First-principles data

Cd3Se2S (space group No. 9), arsenic replacing selenium
functional: r²SCAN+rVV10, against HSE06's band edges
defect's deepest level, from the nearer band edge: 0.82 eV
defect's acceptor level, above the valence-band top: 0.82 eV
defect's classical barrier to capture: 0.28 eV
peak energy of the acceptor's emission: 0.58 eV

GaAlSb2 (space group No. 115), silicon replacing antimony
functional: a hydrogen-like model (on r²SCAN+rVV10's band mass)
remark: a hydrogen-like estimate
defect's deepest level, from the nearer band edge: 0.02 eV
Si's acceptor level above the valence-band top: 0.02 eV

Ba4Pt2HfTiO12 (space group R3m), K on Ba's site
functional: r²SCAN+rVV10, against HSE06's band edges
defect's deepest level, from the nearer band edge: 0.53 eV
dopant acceptor level above the valence-band top: 0.53 eV

MoTe2O7 (space group No. 31), cobalt in an interstitial position
functional: r²SCAN+rVV10, against HSE06's band edges
defect's deepest level, from the nearer band edge: 1.54 eV

Ba2BS6 (space group No. 14), cesium replacing barium
functional: r²SCAN+rVV10, against HSE06's band edges
defect's deepest level, from the nearer band edge: 0.69 eV
defect's acceptor level, above the valence-band top: 0.69 eV

Cu4Ga3AlTe8 (space group No. 81), hydrogen in an interstitial position
functional: r²SCAN+rVV10, against HSE06's band edges
defect's deepest level, from the nearer band edge: 0.44 eV
defect's donor level, below the conduction-band bottom: 0.67 eV
defect's acceptor level, above the valence-band top: 0.44 eV
formation energy of interstitial H⁺ at the valence-band top: 1.50 eV

Cu2MgSiTe4 (space group Pmn21), interstitial H
functional: r²SCAN+rVV10, against HSE06's band edges
defect's deepest level, from the nearer band edge: 0.12 eV
defect's donor level, below the conduction-band bottom: 0.93 eV
defect's acceptor level, above the valence-band top: 0.12 eV
formation energy of interstitial H⁺ at the valence-band top: 1.26 eV

NaAlI4 (space group Pnma), Te on I's site
functional: r²SCAN+rVV10, against HSE06's band edges
defect's deepest level, from the nearer band edge: 1.58 eV
defect's donor level, below the conduction-band bottom: 3.70 eV
defect's acceptor level, above the valence-band top: 1.58 eV
defect's classical barrier to capture: 0.94 eV

Na3Li3Sb2 (space group No. 115), hydrogen in an interstitial position
functional: r²SCAN+rVV10, against HSE06's band edges
defect's deepest level, from the nearer band edge: 0.61 eV
defect's donor level, below the conduction-band bottom: 0.61 eV
defect's acceptor level, above the valence-band top: 0.63 eV
formation energy of interstitial H⁺ at the valence-band top: 1.10 eV

antiperovskite Sr3SnO (space group Pm-3m), La on Sr's site
functional: a hydrogen-like model (on r²SCAN+rVV10's band mass)
remark: a hydrogen-like estimate
defect's deepest level, from the nearer band edge: 0.00 eV
La's donor level below the conduction-band bottom: 0.00 eV

Li4Ba6Sr6Ag2Sc6Hf3O24Te6 (space group F222), N on O's site
functional: r²SCAN, against HSE06's band edges
defect's deepest level, from the nearer band edge: 0.47 eV
dopant acceptor level above the valence-band top: 0.47 eV

Hg4CdS5 (space group No. 156), hydrogen in an interstitial position
functional: a hydrogen-like model (on r²SCAN+rVV10's band mass)
remark: a hydrogen-like estimate
defect's deepest level, from the nearer band edge: 0.00 eV
defect's donor level, below the conduction-band bottom: 0.00 eV

TiGeO3 (space group No. 148), nitrogen replacing oxygen
functional: r²SCAN+rVV10, against HSE06's band edges
defect's deepest level, from the nearer band edge: 0.26 eV
defect's acceptor level, above the valence-band top: 0.26 eV
defect's classical barrier to capture: 0.32 eV
peak energy of the acceptor's emission: 0.95 eV

GeAs (space group No. 12), indium replacing germanium
functional: a hydrogen-like model (on r²SCAN+rVV10's band mass)
remark: a hydrogen-like estimate
defect's deepest level, from the nearer band edge: 0.02 eV
In's acceptor level above the valence-band top: 0.02 eV

Zn4Ga3Al5O16 (space group P2), interstitial Au
functional: r²SCAN, against HSE06's band edges
defect's deepest level, from the nearer band edge: 1.27 eV

SrCuZnGaS4 (space group No. 82), phosphorus replacing sulfur
functional: r²SCAN, against HSE06's band edges
defect's deepest level, from the nearer band edge: 0.95 eV
defect's acceptor level, above the valence-band top: 0.95 eV
defect's classical barrier to capture: 0.94 eV
peak energy of the acceptor's emission: 0.96 eV